Computed values

PBEsol ΔSCF on r²SCAN geometries run on zinc blende ZnS, V_Zn-V_Zn pair, charge -2, atom: S with 1 S at 2.13 Å and 2 Zn at 2.38 Å, 1.7 Å from the defect (remark: such values missed their lab check, which had only other elements) finished: EB(S 2p) − EB(S 2p, perfect crystal) = -0.09 eV